DFT results

| crystal | symmetry | case | theory | remark | volume [Å³/atom] |
|---|---|---|---|---|---|
| Mo1 Si1 | Pm3̄m, no. 221 | - | HSE06 | - | 13.8 |
| LiNbO3-type ZnTiO₃ | - | ε_biax = -1.5% in the (0001) plane | MACE-MPA-0 (machine-learned potential) | - | 10.5 |
| Hf1 Sc1 Zr3 | Cm, no. 8 | ε_biax = +1.6% in the (001) plane | r²SCAN | - | 23.6 |
| B1 Cr1 V1 | Ima2, no. 46 | - | r²SCAN | - | 9.8 |
| Al1 As1 B3 P3 | Amm2, no. 38 | 1.5 GPa | WC | - | 14.1 |
| Hg1 Pb1 S1 | P3m1, no. 156 | - | HSE12s | doubtful: it relaxed to a cell whose proportions differ from the given one's by over 8% | 30.1 |
| K1 Rh1 Te2 | C2/m, no. 12 | - | GGA-PBEsol | - | 27.4 |
| Cs1 Mg1 Sb1 | P4/nmm, no. 129 | - | r²SCAN | - | 36.7 |
| As1 Cd1 P1 Sr2 | P2₁/m, no. 11 | - | MACE-MPA-0 (machine-learned potential) | - | 29.0 |
| Br6 K1 Na1 Pb2 | R3, no. 146 | +1.6% uniaxial deformation along [11̄00] | r²SCAN+rVV10 | - | 35.1 |
| B2NP | P-4m2 | at 2 GPa | r²SCAN-L | - | 8.6 |
| Ag2 Cu1 F6 Ga1 | C2/m, no. 12 | - | PBEsol+D3(BJ) | - | 13.0 |
| Co6ZnGaSi4 | P6/mmm | - | HSE12s | doubtful | 14.9 |
| Ti4Cr | I4/m | +1.5% biaxial strain in the (001) plane | r²SCAN | - | 16.3 |
| Hg3ZnTe4 | Pm | -3.6% uniaxial strain along [100] | r²SCAN+D3(BJ)-ATM | - | 32.6 |
| ScPtPd2 | P4/mmm | at 10 GPa | MS-B86bl | - | 14.9 |